Compound  Symmetry  Case  Functional  Computed min. direct gap [eV]
monoclinic Sn$_{7}$GeAs$_{8}$Se$_{8}$  P2  at 4 GPa  LDA  1.017
rhombohedral IrNaS$_{2}$  R$\bar{3}$m  -  HSE06  1.542